Simulation summary

## La,Ti-codoped polar orthorhombic (Pca2_1) ZrO<sub>2</sub> with La on 6.25% and Ti on 3.12% of the cation sites and compensating vacancies on 1.56% of the O sites, zero stress, single Zr<sub>29</sub>La<sub>2</sub>TiO<sub>63</sub> SQS, single domain, axis 1 ∥ long axis, axis 3 ∥ P (fluorite reference)
LDA results
remark: not checked against measurements
e33 piezoelectric coefficient: -1.85 C/m2
e31 piezoelectric coefficient: -1.01 C/m2
e32 piezoelectric coefficient: -1.75 C/m2
e15 piezoelectric coefficient: -0.15 C/m2
e24 piezoelectric coefficient: 0.82 C/m2

## wurtzite GaN with Sc on 25% of the cation sites, (0001) film at -3% biaxial strain, one quasi-random Ga36Sc12N48 cell, single domain
r2SCAN+rVV10 results
remark: not checked against measurements
e33 piezoelectric coefficient: 0.72 C/m2
e31 piezoelectric coefficient: -0.68 C/m2
e15 piezoelectric coefficient: -0.47 C/m2
effective e<sub>31</sub> of a clamped film: -0.96 C/m2

## wurtzite GaN with Zn on 6.25% of the cation sites and W on 2.08% of the cation sites, stress-free, one quasi-random Ga44Zn3WN48 cell, single domain
GGA-PBEsol results
remark: not checked against measurements
e33 piezoelectric coefficient: 0.74 C/m2
e31 piezoelectric coefficient: -0.44 C/m2
e15 piezoelectric coefficient: -0.27 C/m2
effective e<sub>31</sub> of a clamped film: -0.63 C/m2

## wurtzite-type Ga<sub>0.75</sub>Sc<sub>0.25</sub>N with lutetium substituted on 12.5% of the cation sites, fully relaxed, single Ga<sub>30</sub>Sc<sub>12</sub>Lu<sub>6</sub>N<sub>48</sub> SQS, single domain
r²SCAN results
remark: not checked against measurements
e33 piezoelectric coefficient: 2.10 C/m2
e31 piezoelectric coefficient: -0.59 C/m2
e15 piezoelectric coefficient: -0.21 C/m2
effective e<sub>31</sub> of a clamped film: -1.86 C/m2

## polar orthorhombic HfO<sub>2</sub> containing Si on 3.12% of cation sites and uncompensated V_O on 3.12% of O sites, zero stress, single Hf<sub>31</sub>SiO<sub>62</sub> SQS, single domain, axis 1 ∥ long axis, axis 3 ∥ P (fluorite reference)
LDA results
remark: not checked against measurements
e33 piezoelectric coefficient: -1.70 C/m2
e31 piezoelectric coefficient: -1.14 C/m2
e32 piezoelectric coefficient: -1.23 C/m2
e15 piezoelectric coefficient: -0.12 C/m2
e24 piezoelectric coefficient: 0.79 C/m2

## ZrO<sub>2</sub>:Sr (Pca2₁, 3.12% cation-site substitution, 1.56% of O sites vacant for charge balance), film orientation (001), biaxial strain +3%, alloy model: one Zr<sub>31</sub>SrO<sub>63</sub> SQS, domain state: single, tensor axes: 1 = long axis, 3 = P direction from the fluorite reference
GGA-PBEsol results
remark: not checked against measurements
e33 piezoelectric coefficient: -2.48 C/m2
e31 piezoelectric coefficient: -3.89 C/m2
e32 piezoelectric coefficient: -2.69 C/m2
e15 piezoelectric coefficient: -0.77 C/m2
e24 piezoelectric coefficient: 0.39 C/m2

## wurtzite-type Al<sub>0.67</sub>Sc<sub>0.33</sub>N with gallium substituted on 8.33% of the cation sites, single-domain (0001) epitaxial film, -1% biaxial strain, alloy modeled by one Al<sub>28</sub>Sc<sub>16</sub>Ga<sub>4</sub>N<sub>48</sub> SQS
r²SCAN results
remark: not checked against measurements
e33 piezoelectric coefficient: 1.99 C/m2
e31 piezoelectric coefficient: -0.72 C/m2
e15 piezoelectric coefficient: -0.31 C/m2
effective e<sub>31</sub> of a clamped film: -1.81 C/m2

## ZrO<sub>2</sub>:Ba (Pca2₁, 6.25% cation-site substitution, 3.12% of O sites vacant for charge balance), film orientation (001), biaxial strain 0%, alloy model: one Zr<sub>30</sub>Ba<sub>2</sub>O<sub>62</sub> SQS, domain state: single, tensor axes: 1 = long axis, 3 = P direction from the fluorite reference
r²SCAN results
remark: not checked against measurements
e33 piezoelectric coefficient: -1.55 C/m2
e31 piezoelectric coefficient: -1.88 C/m2
e32 piezoelectric coefficient: -2.37 C/m2
e15 piezoelectric coefficient: -0.45 C/m2
e24 piezoelectric coefficient: 0.50 C/m2

## (Ca, Hf)-codoped w-AlN with Ca on 16.7% and Hf on 16.7% of cation sites, single-domain (0001) epitaxial film, -3% biaxial strain, alloy modeled by one Al<sub>32</sub>Ca<sub>8</sub>Hf<sub>8</sub>N<sub>48</sub> SQS
GGA-PBEsol results
remark: not checked against measurements
e33 piezoelectric coefficient: 1.10 C/m2
e31 piezoelectric coefficient: -0.85 C/m2
e15 piezoelectric coefficient: -0.59 C/m2
effective e<sub>31</sub> of a clamped film: -1.34 C/m2

## HfO<sub>2</sub>:Sr (Pca2₁, 3.12% cation-site substitution, 1.56% of O sites vacant for charge balance), film orientation (111), biaxial strain -2%, alloy model: one Hf<sub>31</sub>SrO<sub>63</sub> SQS, domain state: single, tensor axes: 1 = long axis, 3 = P direction from the fluorite reference
GGA-PBEsol results
remark: not checked against measurements
e33 piezoelectric coefficient: -1.75 C/m2
e31 piezoelectric coefficient: -1.17 C/m2
e32 piezoelectric coefficient: -1.64 C/m2
e15 piezoelectric coefficient: -0.14 C/m2
e24 piezoelectric coefficient: 0.64 C/m2

## ZrO<sub>2</sub>:Ba (Pca2₁, 3.12% cation-site substitution, 1.56% of O sites vacant for charge balance), film orientation (111), biaxial strain -3%, alloy model: one Zr<sub>31</sub>BaO<sub>63</sub> SQS, domain state: single, tensor axes: 1 = long axis, 3 = P direction from the fluorite reference
r2SCAN+rVV10 results
remark: not checked against measurements
e33 piezoelectric coefficient: -2.89 C/m2
e31 piezoelectric coefficient: -1.28 C/m2
e32 piezoelectric coefficient: -2.57 C/m2
e15 piezoelectric coefficient: -0.15 C/m2
e24 piezoelectric coefficient: 0.71 C/m2

## polar orthorhombic (Pca21) ZrO<sub>2</sub> with Sn on 12.5% of the cation sites, zero stress, single Zr<sub>28</sub>Sn<sub>4</sub>O<sub>64</sub> SQS, single domain, axis 1 ∥ long axis, axis 3 ∥ P (fluorite reference)
r²SCAN results
remark: not checked against measurements
e33 piezoelectric coefficient: -2.47 C/m2
e31 piezoelectric coefficient: -3.81 C/m2
e32 piezoelectric coefficient: -2.54 C/m2
e15 piezoelectric coefficient: -0.50 C/m2
e24 piezoelectric coefficient: 0.52 C/m2

## Hf<sub>0.5</sub>Zr<sub>0.5</sub>O<sub>2</sub>:La (Pca2₁, 6.25% cation-site substitution, 1.56% of O sites vacant for charge balance), film orientation (001), biaxial strain +3%, alloy model: one Hf<sub>15</sub>Zr<sub>15</sub>La<sub>2</sub>O<sub>63</sub> SQS, domain state: single, tensor axes: 1 = long axis, 3 = P direction from the fluorite reference
GGA-PBEsol results
remark: not checked against measurements
e33 piezoelectric coefficient: -2.62 C/m2
e31 piezoelectric coefficient: -4.47 C/m2
e32 piezoelectric coefficient: -2.65 C/m2
e15 piezoelectric coefficient: -0.89 C/m2
e24 piezoelectric coefficient: 0.18 C/m2

## HfO<sub>2</sub>:Cd (Pca2₁, 3.12% cation-site substitution, 1.56% of O sites vacant for charge balance), zero stress, single Hf<sub>31</sub>CdO<sub>63</sub> SQS, single domain, axis 1 ∥ long axis, axis 3 ∥ P (fluorite reference)
r²SCAN results
remark: not checked against measurements
e33 piezoelectric coefficient: -1.13 C/m2
e31 piezoelectric coefficient: -1.63 C/m2
e32 piezoelectric coefficient: -1.42 C/m2
e15 piezoelectric coefficient: -0.24 C/m2
e24 piezoelectric coefficient: 0.57 C/m2

## wurtzite-type Al<sub>0.75</sub>Sc<sub>0.25</sub>N containing O at 6.25% of anion sites and charge-balancing cation vacancies at 2.08% of cation sites, single-domain (0001) epitaxial film, -3% biaxial strain, alloy modeled by one Al<sub>35</sub>Sc<sub>12</sub>N<sub>45</sub>O<sub>3</sub> SQS
GGA-PBEsol results
remark: not checked against measurements
e33 piezoelectric coefficient: 1.39 C/m2
e31 piezoelectric coefficient: -0.79 C/m2
e15 piezoelectric coefficient: -0.49 C/m2
effective e<sub>31</sub> of a clamped film: -1.37 C/m2

## Gd,Ti-codoped polar orthorhombic (Pca2_1) Hf<sub>0.5</sub>Zr<sub>0.5</sub>O<sub>2</sub> with Gd on 12.5% and Ti on 6.25% of the cation sites and compensating vacancies on 3.12% of the O sites, zero stress, single Hf<sub>13</sub>Zr<sub>13</sub>Gd<sub>4</sub>Ti<sub>2</sub>O<sub>62</sub> SQS, single domain, axis 1 ∥ long axis, axis 3 ∥ P (fluorite reference)
r2SCAN+rVV10 results
remark: not checked against measurements; the polar phase is strongly distorted
e33 piezoelectric coefficient: -0.73 C/m2
e31 piezoelectric coefficient: -0.65 C/m2
e32 piezoelectric coefficient: -0.65 C/m2
e15 piezoelectric coefficient: 0.03 C/m2
e24 piezoelectric coefficient: 0.70 C/m2

## wurtzite-type GaN with yttrium substituted on 8.33% of the cation sites, single-domain (0001) epitaxial film, +2% biaxial strain, alloy modeled by one Ga<sub>44</sub>Y<sub>4</sub>N<sub>48</sub> SQS
r²SCAN results
remark: not checked against measurements
e33 piezoelectric coefficient: 1.35 C/m2
e31 piezoelectric coefficient: -0.29 C/m2
e15 piezoelectric coefficient: -0.17 C/m2
effective e<sub>31</sub> of a clamped film: -0.72 C/m2

## HfO<sub>2</sub>:Be (Pca2₁, 3.12% cation-site substitution, 1.56% of O sites vacant for charge balance), film orientation (001), biaxial strain +2%, alloy model: one Hf<sub>31</sub>BeO<sub>63</sub> SQS, domain state: single, tensor axes: 1 = long axis, 3 = P direction from the fluorite reference
GGA-PBEsol results
remark: not checked against measurements
e33 piezoelectric coefficient: -2.33 C/m2
e31 piezoelectric coefficient: -2.81 C/m2
e32 piezoelectric coefficient: -1.85 C/m2
e15 piezoelectric coefficient: -0.47 C/m2
e24 piezoelectric coefficient: 0.37 C/m2

## HfO<sub>2</sub>:In (Pca2₁, 18.8% cation-site substitution, 4.69% of O sites vacant for charge balance), zero stress, single Hf<sub>26</sub>In<sub>6</sub>O<sub>61</sub> SQS, single domain, axis 1 ∥ long axis, axis 3 ∥ P (fluorite reference)
r²SCAN results
remark: not checked against measurements; the polar phase is strongly distorted; functionals disagree widely
e33 piezoelectric coefficient: 0.05 C/m2

## Hf<sub>0.5</sub>Zr<sub>0.5</sub>O<sub>2</sub>:Sr (Pca2₁, 6.25% cation-site substitution, 3.12% of O sites vacant for charge balance), film orientation (111), biaxial strain -2%, alloy model: one Hf<sub>15</sub>Zr<sub>15</sub>Sr<sub>2</sub>O<sub>62</sub> SQS, domain state: single, tensor axes: 1 = long axis, 3 = P direction from the fluorite reference
GGA-PBEsol results
remark: not checked against measurements
e33 piezoelectric coefficient: -1.46 C/m2
e31 piezoelectric coefficient: -0.31 C/m2
e32 piezoelectric coefficient: -1.77 C/m2
e15 piezoelectric coefficient: 0.07 C/m2
e24 piezoelectric coefficient: 0.69 C/m2

## polar orthorhombic (Pca21) Hf0.5Zr0.5O2 with Ca on 9.38% of the cation sites and compensating vacancies on 4.69% of the O sites, stress-free, one quasi-random Zr15Hf14Ca3O61 cell, single domain, axis 1 the long one and 3 along the polarization as counted from fluorite
r2SCAN+rVV10 results
remark: not checked against measurements; a more distorted form of the stress-free polar phase is lower
e33 piezoelectric coefficient: -0.65 C/m2
e31 piezoelectric coefficient: 1.72 C/m2
e32 piezoelectric coefficient: -2.23 C/m2
e15 piezoelectric coefficient: 0.24 C/m2
e24 piezoelectric coefficient: 0.65 C/m2

## (Li, Si)-codoped w-AlN with Li on 12.5% and Si on 25% of cation sites, fully relaxed, single Al<sub>30</sub>Si<sub>12</sub>Li<sub>6</sub>N<sub>48</sub> SQS, single domain
LDA results
remark: not checked against measurements
e33 piezoelectric coefficient: 1.75 C/m2
e31 piezoelectric coefficient: -0.60 C/m2
e15 piezoelectric coefficient: -0.31 C/m2
effective e<sub>31</sub> of a clamped film: -1.15 C/m2

## wurtzite-type GaN with indium substituted on 8.33% of the cation sites, single-domain (0001) epitaxial film, -2% biaxial strain, alloy modeled by one Ga<sub>44</sub>In<sub>4</sub>N<sub>48</sub> SQS
r²SCAN results
remark: not checked against measurements
e33 piezoelectric coefficient: 0.56 C/m2
e31 piezoelectric coefficient: -0.63 C/m2
e15 piezoelectric coefficient: -0.41 C/m2
effective e<sub>31</sub> of a clamped film: -0.77 C/m2

## wurtzite-type AlN containing Ge at 6.25% of cation sites and charge-balancing cation vacancies at 2.08% of cation sites, fully relaxed, single Al<sub>44</sub>Ge<sub>3</sub>N<sub>48</sub> SQS, single domain
GGA-PBEsol results
remark: not checked against measurements
e33 piezoelectric coefficient: 1.65 C/m2
e31 piezoelectric coefficient: -0.70 C/m2
e15 piezoelectric coefficient: -0.34 C/m2
effective e<sub>31</sub> of a clamped film: -1.20 C/m2

## polar orthorhombic (Pca21) HfO2 with Ba on 9.38% of the cation sites and compensating vacancies on 4.69% of the O sites, stress-free, one quasi-random Hf29Ba3O61 cell, single domain, axis 1 the long one and 3 along the polarization as counted from fluorite
LDA results
remark: not checked against measurements; a more distorted form of the stress-free polar phase is lower
e33 piezoelectric coefficient: -1.65 C/m2
e31 piezoelectric coefficient: -1.27 C/m2
e32 piezoelectric coefficient: -1.62 C/m2
e15 piezoelectric coefficient: -0.13 C/m2
e24 piezoelectric coefficient: 0.41 C/m2

## polar orthorhombic (Pca21) Hf<sub>0.5</sub>Zr<sub>0.5</sub>O<sub>2</sub> with La on 3.12% of the cation sites and Ta on 3.12% of the cation sites, zero stress, single Hf<sub>15</sub>Zr<sub>15</sub>LaTaO<sub>64</sub> SQS, single domain, axis 1 ∥ long axis, axis 3 ∥ P (fluorite reference)
r2SCAN+rVV10 results
remark: not checked against measurements
e33 piezoelectric coefficient: -1.66 C/m2
e31 piezoelectric coefficient: -1.86 C/m2
e32 piezoelectric coefficient: -1.68 C/m2
e15 piezoelectric coefficient: -0.26 C/m2
e24 piezoelectric coefficient: 0.71 C/m2

## wurtzite-type Al<sub>0.67</sub>Sc<sub>0.33</sub>N with gadolinium substituted on 12.5% of the cation sites, fully relaxed, single Al<sub>26</sub>Sc<sub>16</sub>Gd<sub>6</sub>N<sub>48</sub> SQS, single domain
r²SCAN results
remark: not checked against measurements
e33 piezoelectric coefficient: 2.52 C/m2
e31 piezoelectric coefficient: -0.73 C/m2
e15 piezoelectric coefficient: -0.25 C/m2
effective e<sub>31</sub> of a clamped film: -2.36 C/m2

## polar orthorhombic ZrO<sub>2</sub> containing Si on 6.25% of cation sites and uncompensated V_O on 1.56% of O sites, zero stress, single Zr<sub>30</sub>Si<sub>2</sub>O<sub>63</sub> SQS, single domain, axis 1 ∥ long axis, axis 3 ∥ P (fluorite reference)
HSE results
remark: not checked against measurements
e33 piezoelectric coefficient: -1.49 C/m2
e31 piezoelectric coefficient: -1.76 C/m2
e32 piezoelectric coefficient: -1.34 C/m2
e15 piezoelectric coefficient: -0.28 C/m2
e24 piezoelectric coefficient: 0.62 C/m2

## Hf<sub>0.5</sub>Zr<sub>0.5</sub>O<sub>2</sub>:Be (Pca2₁, 3.12% cation-site substitution, 1.56% of O sites vacant for charge balance), zero stress, single Zr<sub>16</sub>Hf<sub>15</sub>BeO<sub>63</sub> SQS, single domain, axis 1 ∥ long axis, axis 3 ∥ P (fluorite reference)
r2SCAN+rVV10 results
remark: not checked against measurements
e33 piezoelectric coefficient: -1.37 C/m2
e31 piezoelectric coefficient: -1.37 C/m2
e32 piezoelectric coefficient: -1.54 C/m2
e15 piezoelectric coefficient: -0.20 C/m2
e24 piezoelectric coefficient: 0.68 C/m2

## Hf<sub>0.75</sub>Zr<sub>0.25</sub>O<sub>2</sub>:Ga (Pca2₁, 6.25% cation-site substitution, 1.56% of O sites vacant for charge balance), zero stress, single Hf<sub>23</sub>Zr<sub>7</sub>Ga<sub>2</sub>O<sub>63</sub> SQS, single domain, axis 1 ∥ long axis, axis 3 ∥ P (fluorite reference)
r2SCAN+rVV10 results
remark: not checked against measurements
e33 piezoelectric coefficient: -1.31 C/m2
e31 piezoelectric coefficient: -1.74 C/m2
e32 piezoelectric coefficient: -1.59 C/m2
e15 piezoelectric coefficient: -0.30 C/m2
e24 piezoelectric coefficient: 0.78 C/m2

## Hf<sub>0.25</sub>Zr<sub>0.75</sub>O<sub>2</sub>:Sc (Pca2₁, 6.25% cation-site substitution, 1.56% of O sites vacant for charge balance), zero stress, single Zr<sub>23</sub>Hf<sub>7</sub>Sc<sub>2</sub>O<sub>63</sub> SQS, single domain, axis 1 ∥ long axis, axis 3 ∥ P (fluorite reference)
GGA-PBEsol results
remark: not checked against measurements
e33 piezoelectric coefficient: -1.31 C/m2
e31 piezoelectric coefficient: -1.30 C/m2
e32 piezoelectric coefficient: -1.55 C/m2
e15 piezoelectric coefficient: -0.21 C/m2
e24 piezoelectric coefficient: 0.72 C/m2

## (Sr, Hf)-codoped w-AlN with Sr on 25% and Hf on 25% of cation sites, fully relaxed, single Al<sub>24</sub>Sr<sub>12</sub>Hf<sub>12</sub>N<sub>48</sub> SQS, single domain
LDA results
remark: not checked against measurements
e33 piezoelectric coefficient: 1.82 C/m2
e31 piezoelectric coefficient: -0.46 C/m2
e15 piezoelectric coefficient: -0.36 C/m2
effective e<sub>31</sub> of a clamped film: -1.85 C/m2